Relaxed structures from a DFT study of ZrCp(NMe2)3 adsorbed on Ge(100)-(2×1), with one Cl on each dimer atom

They can include metastable forms and reference structures, such as a clean host or a free molecule. Learned potentials proposed many of the starting structures, and made any amorphous part.

A slab (C11Cl8Ge56H39N3Zr), relaxed in r2SCAN+rVV10 with the first 32 atoms held:
118
Lattice="11.3135 0 0 0 11.3135 0 0 0 35" pbc="T T F"
H 3.676 0.848 5.005
H 9.331 0.846 5
H 4.809 1.98 5.005
H 10.467 1.982 5
H 0.846 3.675 5
H 6.505 3.676 5.005
H 1.982 4.811 5
H 7.637 4.809 5.005
H 3.675 6.503 5
H 9.333 6.505 5.005
H 4.811 7.639 5
H 10.465 7.637 5.005
H 0.848 9.333 5.005
H 6.503 9.331 5
H 1.98 10.465 5.005
H 7.639 10.467 5
Ge 2.828 0 5.937
Ge 8.485 0 5.937
Ge 0 2.828 5.937
Ge 5.657 2.828 5.937
Ge 2.828 5.657 5.937
Ge 8.485 5.657 5.937
Ge 0 8.485 5.937
Ge 5.657 8.485 5.937
Ge 1.414 1.414 7.351
Ge 7.071 1.414 7.351
Ge 4.243 4.243 7.351
Ge 9.899 4.243 7.351
Ge 1.414 7.071 7.351
Ge 7.071 7.071 7.351
Ge 4.243 9.899 7.351
Ge 9.899 9.899 7.351
Ge 11.293 0.021 8.758
Ge 2.809 2.848 8.757
Ge 8.504 2.809 8.756
Ge 0.02 5.638 8.758
Ge 5.637 5.677 8.758
Ge 2.847 8.466 8.756
Ge 8.466 8.504 8.757
Ge 5.677 11.294 8.757
Ge 4.243 1.414 10.092
Ge 7.072 4.242 10.094
Ge 9.9 7.072 10.095
Ge 1.413 9.899 10.093
Ge 9.898 1.417 10.242
Ge 1.415 4.244 10.242
Ge 4.24 7.073 10.241
Ge 7.071 9.899 10.242
Ge 5.655 2.829 11.468
Ge 8.49 5.654 11.469
Ge 11.311 8.489 11.471
Ge 2.831 11.311 11.466
Ge 8.485 0.001 11.694
Ge 11.312 2.832 11.694
Ge 2.826 5.661 11.695
Ge 5.654 8.486 11.694
Ge 1.477 1.353 12.999
Ge 7.007 1.474 13.009
Ge 4.304 4.186 13.008
Ge 9.845 4.31 13.018
Ge 7.134 7.009 13.002
Ge 1.346 7.135 13.011
Ge 9.96 9.843 13.015
Ge 4.181 9.961 13.015
Ge 5.13 0.527 14.267
Ge 3.348 2.31 14.252
Ge 7.966 3.348 14.252
Ge 6.186 5.134 14.256
Ge 10.792 6.187 14.283
Ge 9 7.966 14.258
Ge 2.303 9.007 14.262
Ge 0.524 10.801 14.263
Cl 5.627 0.018 16.302
Cl 0.016 0.063 16.281
Cl 2.804 2.845 16.27
Cl 8.48 2.816 16.28
Cl 5.682 5.647 16.29
Cl 11.301 5.703 16.324
Cl 2.818 8.446 16.281
Cl 8.416 8.513 16.262
H 11.26 8.748 17.684
H 11.299 3.211 17.887
H 2.343 5.894 18.211
H 9.325 4.738 18.335
H 3.651 4.729 18.447
H 10.273 7.535 18.492
H 3.969 6.473 18.584
C 10.954 8.369 18.67
C 3.239 5.681 18.811
H 2.027 9.536 18.819
C 0.327 3.435 18.908
H 1.418 3.392 18.916
H 10.386 9.179 19.159
N 11.178 4.732 19.353
C 9.733 4.811 19.352
N 0.779 7.953 19.449
H 11.265 2.628 19.558
C 1.666 9.055 19.74
H 9.389 5.764 19.767
H 9.278 4.004 19.949
N 2.929 5.621 20.231
H 2.54 8.713 20.301
H 1.167 9.84 20.334
Zr 0.954 6.129 20.434
H 4.53 4.339 20.705
H 4.89 6.061 20.869
C 4.101 5.305 21.006
H 3.864 5.253 22.068
H 9.656 6.801 22.088
C 10.664 6.507 22.345
H 10.542 4.282 22.394
C 11.128 5.181 22.515
H 0.397 8.466 22.531
C 0.433 7.389 22.588
C 1.187 5.242 22.835
C 1.568 6.608 22.884
H 1.834 4.395 23.006
H 2.557 6.986 23.098

A slab (C11Cl8Ge56H39N3Zr), relaxed in r2SCAN+rVV10 with the first 32 atoms held:
118
Lattice="11.3135 0 0 0 11.3135 0 0 0 35" pbc="T T F"
H 3.676 0.848 5.005
H 9.331 0.846 5
H 4.809 1.98 5.005
H 10.467 1.982 5
H 0.846 3.675 5
H 6.505 3.676 5.005
H 1.982 4.811 5
H 7.637 4.809 5.005
H 3.675 6.503 5
H 9.333 6.505 5.005
H 4.811 7.639 5
H 10.465 7.637 5.005
H 0.848 9.333 5.005
H 6.503 9.331 5
H 1.98 10.465 5.005
H 7.639 10.467 5
Ge 2.828 0 5.937
Ge 8.485 0 5.937
Ge 0 2.828 5.937
Ge 5.657 2.828 5.937
Ge 2.828 5.657 5.937
Ge 8.485 5.657 5.937
Ge 0 8.485 5.937
Ge 5.657 8.485 5.937
Ge 1.414 1.414 7.351
Ge 7.071 1.414 7.351
Ge 4.243 4.243 7.351
Ge 9.899 4.243 7.351
Ge 1.414 7.071 7.351
Ge 7.071 7.071 7.351
Ge 4.243 9.899 7.351
Ge 9.899 9.899 7.351
Ge 11.293 0.021 8.757
Ge 2.809 2.848 8.756
Ge 8.503 2.811 8.758
Ge 0.019 5.638 8.757
Ge 5.639 5.675 8.759
Ge 2.849 8.465 8.756
Ge 8.465 8.504 8.757
Ge 5.676 11.294 8.757
Ge 4.243 1.415 10.092
Ge 7.072 4.243 10.1
Ge 9.897 7.069 10.095
Ge 1.415 9.899 10.089
Ge 9.898 1.416 10.242
Ge 1.414 4.243 10.24
Ge 4.244 7.071 10.243
Ge 7.07 9.898 10.241
Ge 2.828 -0.001 11.464
Ge 5.655 2.828 11.471
Ge 8.486 5.658 11.479
Ge 0.001 8.486 11.462
Ge -0.001 2.831 11.694
Ge 2.828 5.656 11.693
Ge 5.659 8.484 11.696
Ge 8.484 11.312 11.692
Ge 1.473 1.351 13.004
Ge 7.009 1.471 13.01
Ge 4.305 4.185 13.012
Ge 9.841 4.303 13.02
Ge 7.129 7.01 13.022
Ge 1.35 7.133 13.002
Ge 9.964 9.838 13.003
Ge 4.179 9.96 13.005
Ge 5.129 0.521 14.259
Ge 3.347 2.306 14.251
Ge 7.957 3.349 14.256
Ge 6.179 5.131 14.274
Ge 10.797 6.182 14.268
Ge 9.009 7.97 14.262
Ge 2.303 9.007 14.254
Ge 0.521 10.792 14.26
Cl 0.004 0.004 16.285
Cl 2.812 2.831 16.274
Cl 8.439 2.838 16.296
Cl 5.709 5.566 16.335
Cl 0.054 5.667 16.286
Cl 2.831 8.465 16.276
Cl 8.485 8.556 16.27
Cl 5.628 11.31 16.292
H 8.734 5.726 17.745
H 3.182 5.761 17.818
H 4.725 7.739 18.207
H 5.801 3.352 18.311
H 7.526 6.748 18.518
H 4.616 2.073 18.593
C 8.338 6.045 18.72
H 6.353 1.742 18.774
H 9.413 3.619 18.877
H 3.334 4.372 18.905
C 3.385 5.462 18.856
C 5.567 2.49 18.951
H 9.148 6.593 19.231
C 4.767 7.375 19.243
N 4.678 5.933 19.305
N 7.867 4.92 19.488
H 2.569 5.87 19.474
H 5.711 7.732 19.668
C 8.931 3.992 19.792
H 3.947 7.862 19.795
H 8.547 3.128 20.342
N 5.489 2.873 20.354
H 9.724 4.458 20.402
Zr 6.029 4.845 20.454
H 4.182 1.313 20.894
H 5.898 0.944 21.098
C 5.15 1.748 21.185
H 6.711 7.536 21.973
H 5.087 2.04 22.232
C 6.406 6.545 22.28
H 4.183 6.692 22.307
H 8.353 5.492 22.532
C 5.074 6.104 22.466
C 7.275 5.468 22.583
C 6.481 4.358 22.934
C 5.119 4.749 22.857
H 4.264 4.121 23.056
H 6.847 3.378 23.2
